DFT results

Task: estimate the ωB97M-V//r²SCAN+rVV10 result for SiHMe3 adsorbed on bare monoclinic HfO2(-111) (coverage 0.76 per nm², intact) (remark: not checked against measurements).
Answer: E_slab+ads − E_slab − E_ads,free -0.96 eV

Task: estimate the r²SCAN+rVV10//rev-vdW-DF2 result for SiClF3 adspecies on the Si termination of Mo3Si(110) (remark: the same calculation in rev-vdW-DF2 missed its lab check).
Answer: chemisorption or physisorption energy (negative if bound) -0.33 eV and formation energy (gas-phase reference states: HF, SiH4, HCl, H2) -5.31 eV

Q: What does RPBE//rev-vdW-DF2 give for CH3CH(CH3)OH on the mixed nitrogen/titanium-terminated TiN (100) surface (remark: the same calculation in rev-vdW-DF2 missed its lab check)?
A: The chemisorption or physisorption energy (negative if bound) is -0.09 eV and the formation energy taking CH4(g), H2O(g) and H2(g) as reference states is 2.50 eV.

Q: What does RPBE//rev-vdW-DF2 give for SiF3I adspecies on the Si termination of NiSi2(111) (remark: the same calculation in rev-vdW-DF2 missed its lab check)?
A: The chemisorption or physisorption energy (negative if bound) is 0.16 eV and the formation energy (gas-phase reference states: HF, SiH4, HI, H2) is -3.82 eV.

Task: estimate the r²SCAN+rVV10//rev-vdW-DF2 result for SiH4 on Ni/Si-terminated NiSi(111) with preadsorbed acac (1.9 nm⁻²) (1.54 nm² cell, acac: acetylacetonate) (remark: the same calculation in rev-vdW-DF2 missed its lab check on clean surfaces).
Answer: chemisorption or physisorption energy (negative if bound) -0.33 eV

Q: What does r²SCAN+rVV10 give for SiH3Cl on clean CoSi2(111) with a Si-Co-Si trilayer termination (molecular adsorbate, areal density 0.91 nm⁻²) (remark: not checked against measurements; at best metastable, as a reacted form is lower in r2SCAN+rVV10)?
A: The E_slab+ads − E_slab − E_ads,free is -0.29 eV.

Q: What does RPBE-D3//r²SCAN+rVV10 give for SiH4 adsorbed on GaAs(110) carrying a single OH on every top-layer Ga and a single H on every top-layer As (molecular adsorbate, areal density 0.74 nm⁻²) (remark: not checked against measurements; the surface is metastable, as it has a lower form)?
A: The E_slab+ads − E_slab − E_ads,free is -0.22 eV.

Task: estimate the RPBE//rev-vdW-DF2 result for Al(CH3)2Cl adspecies on the Al termination of Al3Ti(110) (remark: the same calculation in rev-vdW-DF2 missed its lab check; an adsorbate has partly split; some starts fell apart, so it may be short-lived).
Answer: chemisorption or physisorption energy (negative if bound) -0.18 eV and formation energy ΔEf with respect to solid aluminum and gaseous CH4, HCl and H2 0.07 eV

Task: estimate the RPBE result for CH3 on clean Mo(110) (molecular adsorbate, areal density 0.89 nm⁻²) (remark: the same calculation in r2SCAN+rVV10 missed its lab check).
Answer: E_slab+ads − E_slab − E_ads,free -2.07 eV

Task: estimate the HSE06-D3//r²SCAN+rVV10 result for atomic N adsorbed on diamond(100)-(2×1), with one H on each dimer atom (surface concentration 0.99E14 cm-2) (remark: not checked against measurements; at best metastable, as a reacted form is lower in r2SCAN+rVV10).
Answer: E_slab+ads − E_slab − E_ads,free -0.08 eV and adsorption energy using one-half the total energy of free N2 as the zero 4.83 eV

Task: estimate the ωB97M-V//r²SCAN+rVV10 result for SiH4 on fluorinated monoclinic ZrO2(001) with F_br at 7.5 nm⁻² (molecular adsorbate, areal density 0.93 nm⁻²) (remark: not checked against measurements).
Answer: E_slab+ads − E_slab − E_ads,free -0.45 eV

Task: estimate the HSE06-D3//r²SCAN+rVV10 result for iPrOH adsorbed on bare MgO(100) (molecular adsorbate, areal density 0.71 nm⁻²).
Answer: E_slab+ads − E_slab − E_ads,free -0.90 eV

Q: What does ωB97M-V//r²SCAN+rVV10 give for atomic H adsorbed on bare bixbyite Y2O3(111) (coverage 0.52 per nm²) (remark: not checked against measurements; the program warned about an electronic state)?
A: The E_slab+ads − E_slab − E_ads,free is -1.82 eV and the adsorption energy using one-half the total energy of free H2 as the zero is 0.54 eV.

Q: What does ωB97M-V//r²SCAN+rVV10 give for CH4 on hydroxylated wz-ZnO(10-10) (3.0 terminal OH, 3.0 bridging OH, 3.0 H2O per nm²) (molecular adsorbate, areal density 0.75 nm⁻²) (remark: not checked against measurements)?
A: The E_slab+ads − E_slab − E_ads,free is -0.21 eV.

Task: estimate the optB88-vdW//rev-vdW-DF2 result for SiCl3CH3 on the Ru/Si-terminated CsCl-type RuSi(110) surface (remark: the same calculation in rev-vdW-DF2 missed its lab check).
Answer: chemisorption or physisorption energy (negative if bound) -0.53 eV and formation energy (gas-phase reference states: CH4, SiH4, HCl, H2) -2.99 eV

Q: What does HSE06-D3//r²SCAN+rVV10 give for the CH3 adsorption complex on Si0.5Ge0.5(100)-(2x1) at an hydrogen coverage of one atom per dimer atom (molecular adsorbate, areal density 0.82 nm⁻²) (remark: not checked against measurements; one random arrangement of the alloy; at best metastable, as a reacted form is lower in r2SCAN+rVV10; a bond of the surface opens)?
A: The E_slab+ads − E_slab − E_ads,free is -1.35 eV.